First-principles data

crystal; symmetry; theory; result
Se8 Sn3 Te1; R-3m; r2SCAN+rVV10; "tin phonon band centre 125 cm^-1; tellurium phonon band centre 119 cm^-1; selenium phonon band centre 134 cm^-1"
Fe1 Rb1 Se2; C2/c; r2SCAN+rVV10; "rubidium phonon band centre 69 cm^-1; iron phonon band centre 211 cm^-1; selenium phonon band centre 130 cm^-1"
Cl6 Co1 Na1 Ru1; C2; r2SCAN+U; "sodium phonon band centre 136 cm^-1; cobalt phonon band centre 153 cm^-1; ruthenium phonon band centre 191 cm^-1; chlorine phonon band centre 188 cm^-1"
Na2ZnSiO4 (sodium zinc orthosilicate); Pna2_1; DFT-r2SCAN; "sodium phonon band centre 202 cm^-1; zinc phonon band centre 191 cm^-1; silicon phonon band centre 582 cm^-1; oxygen phonon band centre 472 cm^-1"
Cu2 K1 O4 Y1; P4/mmm; DFT-r2SCAN; "mean phonon frequency 286 cm^-1; Debye temperature ΘD based on the mean phonon frequency ⟨ω⟩ 549 K; maximum phonon gap width Δω_max 0 cm^-1; energy of zero-point lattice vibrations 53.2 meV/atom; heat capacity per unit mass at constant volume and 298 K 0.523 J/g·K"
As1 Mn1 O6 Zn1; P-31c; r2SCAN+U; "zinc phonon band centre 140 cm^-1; manganese phonon band centre 316 cm^-1; arsenic phonon band centre 244 cm^-1; oxygen phonon band centre 468 cm^-1"
Ca2 Ga1 Mo1 O6; P2_1/c; r2SCAN+U; "calcium phonon band centre 211 cm^-1; gallium phonon band centre 226 cm^-1; molybdenum phonon band centre 264 cm^-1; oxygen phonon band centre 419 cm^-1"
Mo1 O6 Sr4; C2/c; r2SCAN+U; "strontium phonon band centre 142 cm^-1; molybdenum phonon band centre 243 cm^-1; oxygen phonon band centre 358 cm^-1"
Al2 Ba1 S6 Si1; P1; DFT-r2SCAN; "barium phonon band centre 56 cm^-1; aluminum phonon band centre 336 cm^-1; silicon phonon band centre 399 cm^-1; sulfur phonon band centre 252 cm^-1"
Co2 O8 P2 Sr1; P-1; r2SCAN+U; "strontium phonon band centre 133 cm^-1; cobalt phonon band centre 208 cm^-1; phosphorus phonon band centre 640 cm^-1; oxygen phonon band centre 504 cm^-1"
Bi3 O2 Sr7; I4/mmm; r2SCAN+rVV10; "strontium phonon band centre 108 cm^-1; bismuth phonon band centre 68 cm^-1; oxygen phonon band centre 285 cm^-1"
Ga3AlP4; I-42m; DFT-r2SCAN; "gallium phonon band centre 179 cm^-1; aluminum phonon band centre 318 cm^-1; phosphorus phonon band centre 317 cm^-1"
antiperovskite tetramanganese nitride; Pm-3m; DFT-r2SCAN; "manganese phonon band centre 190 cm^-1; nitrogen phonon band centre 544 cm^-1"
Ag2 Ge2 Nd1; I4/mmm; DFT-r2SCAN; "neodymium phonon band centre 92 cm^-1; silver phonon band centre 100 cm^-1; germanium phonon band centre 160 cm^-1"
Mn1 Pt3 Se8; R-3m; r2SCAN+rVV10; "manganese phonon band centre 216 cm^-1; platinum phonon band centre 144 cm^-1; selenium phonon band centre 166 cm^-1"
alpha-Na3PO4; P-421c; DFT-r2SCAN; "sodium phonon band centre 195 cm^-1; phosphorus phonon band centre 638 cm^-1; oxygen phonon band centre 476 cm^-1"